(10-10) Pd5Sn surface (space group R32, #155), 4.2 Å film by HSE12s (remark: doubtful: it includes the strain energy of another functional's geometry) => E_surf 1.41 J/m2